clean TiN(100) vs. a-SiO2 with 4.1 OH/nm², initial uptake of bis(cyclopentadienyl)ruthenium after the inhibitor bis(dimethylamino)dimethylsilane (100 Pa; a layer with a one-molecule gap in each cell wherever it stays), precursor gas at 10 Pa / transition-state theory on r2SCAN+rVV10 (no better than guessing on published processes) (remark: this method missed its lab check on sticking probabilities; first steps on ideal surfaces, not a film's selectivity; one patch of a glass that a learned potential made; the slab has a lower form; this approach missed its lab check on selectivity; uptake on SiO2 may be too high; uptake on TiN(100) is rough) / log10 of the uptake rate on TiN(100) over that on SiO2 (150 °C): 20.3 / log10 of the uptake rate on TiN(100) over that on SiO2 (250 °C): 16.6